{"compound": "amorphous multicomponent oxide with In, Ga and Zn cations in a mole ratio of 1:4:1", "system": "Ga atom (bonded to 4 O at 1.84 to 1.90 Å), quenched structure 6, no defects", "method": "r2SCAN with semicore states", "remark": "such values missed their lab check; a learned potential made the glass", "nuclear quadrupole coupling constant C_Q of ⁷¹Ga [MHz]": -20.9}
{"compound": "F-decorated V_O near the interface of SiO2 on Si0.75Ge0.25(001) strained to match Si", "system": "a-SiO2 side of interface 1, d = 5.6 Å", "method": "HSE06 hybrid DFT", "remark": "one site in one model", "net spin magnetic moment in charge state 0 [μB]": 1, "nearest-neighbor distance of the F atom, to Si, charge state 0 [Å]": 1.584, "intrinsic atomic orbital charge, F atom, q = 0 [e]": -0.53, "largest local magnetic moment by Hirshfeld analysis, on Si, charge state 0 [μB]": 0.65}